First-principles data

Crystal & Symmetry & Method & Result \\
\hline
La2AuAl6Si4 & R-3m & r²SCAN & field gradient Vzz (La) 0.37 ×10²¹ V/m²; quadrupole coupling size (La) 1.83 MHz; highest NQR line (La) 0.392 MHz; field gradient Vzz (Au) 6.62 ×10²¹ V/m²; field gradient's asymmetry (Au) 0.00 \\
Y4AuO7 & C2/m & r²SCAN & field gradient Vzz (Au) 50.8 ×10²¹ V/m²; field gradient's asymmetry (Au) 0.09; quadrupole coupling size (Au) 672 MHz; highest NQR line (Au) 336 MHz \\
RbPuAu$_2$Sb$_2$ & P$\bar{3}$m1 & r2SCAN+rVV10 & field gradient Vzz (Au) 37.2 ×10²¹ V/m²; field gradient's asymmetry (Au) 0.02 \\
SrLaAuSe$_3$ & P2$_1$/m & r2SCAN+rVV10 & field gradient Vzz (Au) 20.2 ×10²¹ V/m²; field gradient's asymmetry (Au) 0.32; quadrupole coupling size (Au) 267 MHz; highest NQR line (Au) 136 MHz \\
HfRhIrGa & I$\bar{4}$m2 & r²SCAN & field gradient Vzz (Hf) -4.08 ×10²¹ V/m²; quadrupole coupling size (Hf) 333 MHz; highest NQR line (Hf) 71.3 MHz \\
AcPtSn$_2$ & Cmcm & r²SCAN & field gradient Vzz (Pt) -3.00 ×10²¹ V/m²; field gradient's asymmetry (Pt) 0.40 \\
Sr$_3$Pt$_4$Ga$_4$ & I$\bar{4}$3m & r²SCAN & field gradient Vzz (Pt) -2.34 ×10²¹ V/m²; field gradient's asymmetry (Pt) 0.00 \\
Ti$_4$Pt$_2$Cu$_3$ & P$\bar{3}$m1 & r²SCAN & field gradient Vzz (Pt) 8.44 ×10²¹ V/m²; field gradient's asymmetry (Pt) 0.01 \\
Ti$_2$Pt$_2$Ag & P4/mbm & r²SCAN & field gradient Vzz (Pt) -4.33 ×10²¹ V/m²; field gradient's asymmetry (Pt) 0.21 \\
Au$_2$GeBi & R$\bar{3}$m & r²SCAN & field gradient Vzz (Au) 1.65 ×10²¹ V/m²; field gradient's asymmetry (Au) 0.00; quadrupole coupling size (Au) 21.8 MHz; highest NQR line (Au) 10.9 MHz \\
Zr3CoIr2ZnAl2 & Amm2 & r²SCAN & field gradient Vzz (Ir) 38.2 ×10²¹ V/m²; field gradient's asymmetry (Ir) 0.14 \\
Sr$_2$NiSi & R3m & r2SCAN+rVV10 & field gradient Vzz (Ni) 3.50 ×10²¹ V/m²; field gradient's asymmetry (Ni) 0.02; quadrupole coupling size (Ni) 13.7 MHz; highest NQR line (Ni) 6.85 MHz; field gradient Vzz (Si) 1.60 ×10²¹ V/m²; field gradient's asymmetry (Si) 0.07 \\
SrPt$_2$Sb$_2$ & C2/m & r²SCAN & field gradient Vzz (Pt) -11.9 ×10²¹ V/m²; field gradient's asymmetry (Pt) 0.12 \\
La2Au2Zn3 & C2/m & r²SCAN & field gradient Vzz (Au) -16.3 ×10²¹ V/m²; field gradient's asymmetry (Au) 0.72; quadrupole coupling size (Au) 216 MHz; highest NQR line (Au) 117 MHz \\
Mg$_6$RhPt$_2$ & P$\bar{3}$m1 & r²SCAN & field gradient Vzz (Pt) -3.14 ×10²¹ V/m²; field gradient's asymmetry (Pt) 0.00 \\
YIr$_2$O$_6$ & P$\bar{3}$1m & r²SCAN & field gradient Vzz (Ir) 5.53 ×10²¹ V/m²; field gradient's asymmetry (Ir) 0.00; quadrupole coupling size (Ir) 109 MHz; highest NQR line (Ir) 54.5 MHz \\